Calculated properties

β-phase Ga$_{2}$O$_{3}$(-201) with an amorphous Al$_{2}$O$_{3}$ overlayer, O atom (bonded to 3 Al at 1.77 to 1.82 Å; 2.3 Å from the defect's centre; 2.8 Å into the amorphous Al2O3 from the interface) at an O vacancy (charge +1; spin moment 1 μB; 4.4 Å into the amorphous Al2O3 from the interface) in a stack
functional: HSE06 ΔSCF
remark: atoms' shifts narrowly missed their lab check; one small model of the interface; the glass has partly ordered; the mean of any spin-split line
change in the same atom's O 1s binding energy on introducing the defect: 0.91 eV